Computed values

crystal; case; functional; remark; core-level Ir 4f7/2 binding energy (from the Fermi level, calibrated to one measured line) [eV]; core-level Ir 4f7/2 binding-energy shift (relative to the substrate's own line) [eV]; initial-state part of the Ir 4f7/2 shift (relative to the substrate's own line) [eV]; final-state (screening) part of the Ir 4f7/2 shift (relative to the substrate's own line) [eV]
Ir(111), with a quarter layer of O in fcc hollows (2×2); "surface Ir atom (bonded to 9 Ir, and to Si of the adsorbate; 1.2 Å below the adsorbate-free surface's top heavy atom) beside reacted SiH2 (split into SiH (on Ir and O) and H (on Ir)), coverage 0.98 per nm²"; r²SCAN ΔSCF on r²SCAN+rVV10 geometries; "its lab check passed, but had no case like this; other products may be lower"; 60.50; -0.31; -0.45; 0.14